Simulation summary

Within PBEsol on rescaled r2SCAN geometries, Pd2Al3 [P-3m1] is found to have a bulk electronic density of states at E_F of 0.239 states/(eV atom).